DFT results

| Formula | Space group | Case | Method | Result |
|---|---|---|---|---|
| CsLiHgBr4 | P21/m, monoclinic | - | r2SCAN+rVV10 | energy above hull 30 meV/atom; cohesive energy 2.61 eV/atom; density 4.89 g/cm³; formation energy with spin-orbit coupling -1.311 eV/atom |
| Ta4Nb3V | P4/mmm, tetragonal | - | r2SCAN | mean Bader basin volume (Ta) 19.0 Å³; mean Bader basin volume (Nb) 17.2 Å³; mean Bader basin volume (V) 13.2 Å³ |
| Na2TlBiSe4 | P2/m, monoclinic | - | HSE06 | theoretical band gap 0.40 eV |
| SrLa3Ni | Pm-3m | - | r2SCAN | colour CIELAB (L*) 78; colour CIELAB (a*) 3; colour CIELAB (b*) -2; colour CIELAB (C*) 3 |
| LaZrGa | P4/nmm, tetragonal | - | r2SCAN | quadrupole coupling size (Zr) 3.25 MHz; highest NQR line (Zr) 0.974 MHz; field gradient Vzz (Ga) 1.66 ×10²¹ V/m²; field gradient's asymmetry (Ga) 0.00; quadrupole coupling size (Ga) 6.87 MHz; highest NQR line (Ga) 3.43 MHz |
| Na4HfO4 | P-1, triclinic | - | r2SCAN | mean electron mass 0.52 electron masses |
| K4HgNp3O12 | Im-3m | 237Np Mössbauer spectrum | r2SCAN | isomer shift against NpAl2 (Np) -60 mm/s |
| GaMo4S8 | R3m, rhombohedral | - | r2SCAN | electrons per atom (filled shells, Ga 4s) 1.0; band centre from the valence band top (filled shells, Ga 4s) -8.50 eV; electrons per atom (filled shells, Ga 4p) 1.7; electrons per atom (filled shells, Mo 4d) 5.1; band centre from the valence band top (filled shells, Mo 4d) -2.88 eV; electrons per atom (filled shells, S 3p) 4.4 |
| Zr5TaFe4 | P4/mmm | - | r2SCAN | energy of formation 0.02 eV per atom |
| CsNaCuAs | P21/m | - | r2SCAN+rVV10 | nearest neighbours (Cu–As) 2.32 Å; nearest neighbours (Na–As) 2.94 Å; nearest neighbours (Cs–Na) 3.60 Å |
| Fe2MnGe | Fm-3m, cubic | - | r2SCAN | states at the Fermi level per eV per atom of its element (Fe 3d) 0.86; states at the Fermi level per eV per atom of its element (Mn 3d) 0.33; states at the Fermi level per eV per atom of its element (Ge 4s) 0.009; states at the Fermi level per eV per atom of its element (Ge 4p) 0.095 |
| FrAgPS3 | C2/m, monoclinic | - | r2SCAN+rVV10 | energy above hull 0.0 meV/atom; density 4.42 g/cm³; formation energy with spin-orbit coupling -0.693 eV/atom |